Calculated properties

| compound | system | method | net spin on all the Nb atoms [electrons] | net spin on all the O atoms [electrons] | net spin on all the Zr atoms [electrons] |
|---|---|---|---|---|---|
| monoclinic zirconia | niobium at the zirconium position complexed with a missing oxygen atom (Nb_Zr–v_O), spin-1 defect with charge -1, at the oxygen site surrounded by 4 zirconium atoms at an average of 2.21 Å, symmetry close to C1 | HSE | 1.47 | 0.39 | 0.13 |